## MgZn₂Se₃ (Cc)
PBEsol with ACBN0's U's results
mean U of the most electronegative anion's p shell by ACBN0: 4.9 eV

## SrCu₂GeS₄ (P3₂21)
PBEsol with ACBN0's U's results
mean U of the most electronegative anion's p shell by ACBN0: 2.4 eV